We ran r2SCAN+rVV10 on the (100) surface of HgZnSe2 in Pna21 (ending in HgZnSe2 over HgZnSe2) and found that its average surface stress (fxx + fyy)/2 (positive in tension) is 0.3 N/m.

We ran r2SCAN+rVV10 on tetragonal Tl3BiCl6(001) surface in P4_2/m, no. 84 (terminated by 2 Cl, with Tl3BiCl2 beneath) and found that its average surface stress (fxx + fyy)/2 (positive in tension) is -0.1 N/m.

We ran r2SCAN+rVV10 on orthorhombic ordered LaSe0.75S0.25(110) surface in Cmmm, no. 65 (terminated by half a layer of Se, with 2 La beneath) and found that its average surface stress (fxx + fyy)/2 (positive in tension) is 0.6 N/m.

When n = 2 Ruddlesden–Popper Ba3Hf2S7(101) surface (terminated by half a layer of S, with HfS, S and Ba beneath) is calculated with r2SCAN+rVV10, the average surface stress (fxx + fyy)/2 (positive in tension) is 0.8 N/m.

When the (110) surface of Li2AgPb in F-43m (ending in Li2AgPb over Li2AgPb) is calculated with DFT (r2SCAN), the average surface stress (fxx + fyy)/2 (positive in tension) is 0.3 N/m.

When the (101) surface of BaFe2P2 in I4/mmm (ending in half a plane of Ba over Fe) is calculated with DFT (r2SCAN), the average surface stress (fxx + fyy)/2 (positive in tension) is -0.1 N/m.

When the (110) surface of marcasite-type RuP2 in Pnnm (ending in P over P and 2 Ru) is calculated with DFT (r2SCAN), the average surface stress (fxx + fyy)/2 (positive in tension) is 2.1 N/m.

When the (101) surface of HoZrSb in I4/mmm (ending in half a plane of Zr over Ho) is calculated with r2SCAN+rVV10, the average surface stress (fxx + fyy)/2 (positive in tension) is 1.2 N/m.